Computed values

An Al substitutional on Zn (AlZn) (site 4 of 4) in Ir₃Zn₇ [P-1] (1 out of 21) was studied in r²SCAN+rVV10, where its density of states within about 0.4 eV of the Fermi energy equals 0.305 states/eV per atom. Within r²SCAN+D3(BJ), a neutral Ir self-interstitial (Irᵢ) in Y₃IrPdAgIn₃ [P3] (supercell of 27 atoms) is found to have a density of states within about 0.4 eV of the Fermi energy of 0.491 states/eV per atom. A neutral Ir vacancy in IrNiGe2Si2 [R-3m] (24-atom cell) was studied in DFT-PBEsol, where its density of states within about 0.4 eV of the Fermi energy equals 0.350 states/eV per atom. Within r²SCAN+SOC, a Ta substitutional on Ca (TaCa) in CaPd₂Sb [Pnma] (1 out of 8) is found to have a density of states within about 0.4 eV of the Fermi energy of 0.322 states/eV per atom.